Calculated properties

compound	symmetry	theory	shortest Ni nearest-neighbour distance [angstrom]	longest center-to-vertex distance in the Ni coordination polyhedron [angstrom]
Ni4GeSi3	Pm, No. 6	DFT (PBEsol)	2.261	2.767
ZrTiNi2Si4 (zirconium titanium nickel silicide)	Pm, No. 6	DFT-LDA	2.321	2.586
Li4NiPdAs4 (lithium nickel palladium arsenide)	C2/m, No. 12	DFT (PBEsol)	2.371	2.742
NiAl5	C2/m	DFT (r2SCAN)	2.714	2.765